orthorhombic RaCe2VO5 (space group Immm) by r2SCAN+U → electron effective mass along [001] 0.69 mₑ, electron effective mass along the b axis 0.94 mₑ, m_e* along a 4.1 mₑ